Computed values

Task: estimate the harmonic transition-state theory on optB88-vdW//rev-vdW-DF2 result for CF₂C(O)CC(CF₃)O* → CF₃C(O)CC(CF)O* + F*, Al/Cu-terminated θ-CuAl₂(101) (remark: the same calculation in rev-vdW-DF2 missed its lab check on barriers; the surface itself rearranges).
Answer: log10 of the forward rate constant in s⁻¹ (200 °C) 7.4, log10 of the forward rate constant in s⁻¹ (300 °C) 8.4, log10 of the forward rate constant in s⁻¹ (400 °C) 9.0 and log10 of the backward rate constant in s⁻¹ (300 °C, per site at unit coverages) -5.8